According to PW6B95-D3(BJ)//ωB97X-D3(BJ), the reactant complex (RC) for the abstraction IrH(PF3)4(g) + NH2(g) → Ir(PF3)4(g) + NH3(g) (multiplicity = 2) (remark: not checked against measurements; strong spin-orbit coupling is left out) has an enthalpy relative to the separated reactants at 298 K of -8.3 kJ mol⁻¹. According to PW6B95-D3(BJ)//ωB97X-D3(BJ), the product complex of the gas-phase abstraction SiH(N(CH3)2)3 + O → SiH(N(CH2)(CH3))(N(CH3)2)2 + OH (spin multiplicity 3) (remark: not checked against measurements) has an enthalpy relative to the separated reactants at 298 K of -80.6 kJ mol⁻¹.